## low-density non-crystalline InGaZnO$_4$ (mass density 4.75 g/cm³), In atom (bonded to 5 O; 3.87 Å from the defect) at interstitial H (charge +1; as a hydroxyl; nearest metals Zn at 2.4 Å, Ga at 2.5 Å, Zn at 2.7 Å, Zn at 3.3 Å and Zn at 3.3 Å)
LAK on r2SCAN geometries results
remark: such values missed their lab check, which had only other elements; a learned potential made the glass; includes a lasting rearrangement of the glass
quadrupole coupling C_Q of ¹¹⁵In: -198 MHz